Simulation summary

Compound, Symmetry, Method, Result, experiment
Pu2Cl5, C2/c, r²SCAN+rVV10 shifted to the HSE06 gap, "index of refraction at 10° to the a-axis for a wavelength of 589 nm 1.85; refractive index n for 589 nm light polarised at 18° to the c axis 2.14; n (E ∥ b, λ = 589 nm) 2.14", -
La2ThSe5, Pnma, r²SCAN+rVV10 shifted to the HSE06 gap, "RI at 589 nm (along a) 3.15; n (E ∥ b, λ = 589 nm) 3.18; n (E ∥ c, λ = 589 nm) 3.12", -
SrLaO2I, Cmcm, r²SCAN+rVV10 shifted to the HSE06 gap, "RI at 589 nm (along a) 2.06; n (E ∥ b, λ = 589 nm) 1.98; n (E ∥ c, λ = 589 nm) 2.08", -
Zr2N2Te, Immm, r²SCAN shifted to the HSE06 gap, "RI at 589 nm (along a) 3.73; n (E ∥ b, λ = 589 nm) 2.82; n (E ∥ c, λ = 589 nm) 3.19", -
Zn2Cr3O8, P-1, r²SCAN+U shifted to the HSE06 gap, refractive index n for 589 nm light polarised at 54° to the c axis 2.52; refractive index at 589 nm in a direction 26° from the b axis 3.57; index of refraction at 17° to the a-axis for a wavelength of 589 nm 3.93, -
Ag2TiO3, C2/c, r²SCAN shifted to the HSE06 gap, "RI (589 nm, ⊥ bc plane) 2.47; n (E ∥ c, λ = 589 nm) 2.48; n (E ∥ b, λ = 589 nm) 2.57", -
Pt(NO3)2, P2_1/c, r²SCAN+rVV10 shifted to the HSE06 gap, "n (E ∥ b, λ = 589 nm) 1.96; index of refraction at 4° to the a-axis for a wavelength of 589 nm 2.05; n(589 nm) nearly ⊥ ab 2.13", -
CoTaS4, Pmn2_1, r²SCAN+rVV10 shifted to the HSE06 gap, "RI at 589 nm (along a) 4.67; n (E ∥ b, λ = 589 nm) 4.29; n (E ∥ c, λ = 589 nm) 3.05", -
BaAl2Se2S2, Cccm, r²SCAN+rVV10 shifted to the HSE06 gap, "RI at 589 nm (along a) 2.24; n (E ∥ b, λ = 589 nm) 2.15; n (E ∥ c, λ = 589 nm) 2.21", -
KCuF6, R-3m, r²SCAN shifted to the HSE06 gap, "refractive index for 589 nm light polarised normal to the c axis 2.17; n (E ∥ c, λ = 589 nm) 2.27", -
Mg3IrO6, R-3, r²SCAN shifted to the HSE06 gap, "refractive index for 589 nm light polarised normal to the c axis 3.39; n (E ∥ c, λ = 589 nm) 3.12", -
C13H18BrNO, P2_1, r²SCAN+rVV10 shifted to the HSE06 gap, "n (E ∥ b, λ = 589 nm) 1.66; index of refraction at 34° to the a-axis for a wavelength of 589 nm 1.70; refractive index n for 589 nm light polarised at 41° to the c axis 1.80", -
C11H12N2S, P-1, r²SCAN+rVV10 shifted to the HSE06 gap, refractive index at 589 nm in a direction 13° from the b axis 1.63; index of refraction at 17° to the a-axis for a wavelength of 589 nm 1.89; refractive index n for 589 nm light polarised at 32° to the c axis 2.11, -
marsturite (NaCaMn3Si5O14(OH)), -, r²SCAN+U shifted to the HSE06 gap, index of refraction at 27° to the a-axis for a wavelength of 589 nm 1.69; refractive index n for 589 nm light polarised at 34° to the c axis 1.69; refractive index n for 589 nm light polarised at 56° to the c axis 1.71, -
Li3La2NpS6, C2/m, r²SCAN shifted to the HSE06 gap, refractive index along c* at a wavelength of 589 nm 2.37; index of refraction at 27° to the a-axis for a wavelength of 589 nm 2.88; refractive index at 589 nm in a direction 27° from the b axis 2.92, -
ZnCoCm2O6, R-3, r²SCAN+U shifted to the HSE06 gap, "refractive index for 589 nm light polarised normal to the c axis 2.86; n (E ∥ c, λ = 589 nm) 2.79", -
LaIr2O6, P-31m, r²SCAN shifted to the HSE06 gap, "refractive index for 589 nm light polarised normal to the c axis 0.76; n (E ∥ c, λ = 589 nm) 2.03", -
GeSi, P2_1, r²SCAN shifted to the HSE06 gap, "refractive index n for 589 nm light polarised at 36° to the c axis 4.18; n (E ∥ b, λ = 589 nm) 4.19; index of refraction at 36° to the a-axis for a wavelength of 589 nm 4.21", -
LiSrLaO3, Pnma, r²SCAN shifted to the HSE06 gap, "RI at 589 nm (along a) 1.96; n (E ∥ b, λ = 589 nm) 1.99; n (E ∥ c, λ = 589 nm) 1.98", -
KTl2TiBr6, P-1, r²SCAN+U+rVV10 shifted to the HSE06 gap, refractive index at 589 nm in a direction 25° from the b axis 2.03; index of refraction at 55° to the a-axis for a wavelength of 589 nm 2.05; index of refraction at 36° to the a-axis for a wavelength of 589 nm 2.06, -
Ca3(PO4)2, P2_1/c, r²SCAN shifted to the HSE06 gap, "index of refraction at 60° to the a-axis for a wavelength of 589 nm 1.54; refractive index n for 589 nm light polarised at 27° to the c axis 1.57; n (E ∥ b, λ = 589 nm) 1.57", "refractive index 1.591 (α, at 589 nm, greatest principal value)"
SrLa2Co3O9, P-1, r²SCAN+U shifted to the HSE06 gap, refractive index n for 589 nm light polarised at 27° to the c axis 3.37; index of refraction at 57° to the a-axis for a wavelength of 589 nm 3.45; index of refraction at 40° to the a-axis for a wavelength of 589 nm 4.02, -
H2Se, Pbcm, r²SCAN+rVV10 shifted to the HSE06 gap, "RI at 589 nm (along a) 1.91; n (E ∥ b, λ = 589 nm) 1.98; n (E ∥ c, λ = 589 nm) 1.95", -
RbNaRuO3, C2/c, r²SCAN shifted to the HSE06 gap, "RI at 589 nm (along a) 1.93; n (E ∥ b, λ = 589 nm) 2.20; refractive index along c* at a wavelength of 589 nm 2.50", -
In2SeS2, I41md, r²SCAN+rVV10 shifted to the HSE06 gap, "refractive index for 589 nm light polarised normal to the c axis 2.37; n (E ∥ c, λ = 589 nm) 2.41", -
Cs2CdZnP2, Ibam, r²SCAN+rVV10 shifted to the HSE06 gap, "RI at 589 nm (along a) 3.43; n (E ∥ b, λ = 589 nm) 2.95; n (E ∥ c, λ = 589 nm) 3.41", -
CsRbZnF5, Pmmm, r²SCAN shifted to the HSE06 gap, "RI at 589 nm (along a) 1.43; n (E ∥ b, λ = 589 nm) 1.88; n (E ∥ c, λ = 589 nm) 1.80", -
MgNiGe2O6, P2_1/c, r²SCAN+U shifted to the HSE06 gap, "n(589 nm) nearly ⊥ ab 1.81; n (E ∥ b, λ = 589 nm) 1.83; index of refraction at 4° to the a-axis for a wavelength of 589 nm 1.84", -
BaHgSiS4, Ama2, r²SCAN+rVV10 shifted to the HSE06 gap, "RI at 589 nm (along a) 2.28; n (E ∥ b, λ = 589 nm) 2.36; n (E ∥ c, λ = 589 nm) 2.48", -
FrCmCl4, P-1, r²SCAN+rVV10 shifted to the HSE06 gap, refractive index at 589 nm in a direction 30° from the b axis 1.75; index of refraction at 40° to the a-axis for a wavelength of 589 nm 1.77; n(589 nm) nearly ⊥ ab 1.78, -
KYP2O6, C2/c, r²SCAN shifted to the HSE06 gap, "refractive index n for 589 nm light polarised at 28° to the c axis 1.61; n (E ∥ b, λ = 589 nm) 1.62; index of refraction at 32° to the a-axis for a wavelength of 589 nm 1.62", -
C20H36Sn2, P-1, r²SCAN+rVV10 shifted to the HSE06 gap, refractive index at 589 nm in a direction 14° from the b axis 1.69; index of refraction at 49° to the a-axis for a wavelength of 589 nm 1.81; refractive index n for 589 nm light polarised at 30° to the c axis 1.91, -